Calculated properties

Task: estimate the Meep, on r²SCAN result for BaLaBi in I4/mmm.
Answer: wire-grid polarizer extinction ratio at 365 nm 24.7 dB and WGP transmission T (λ = 365 nm) 66 %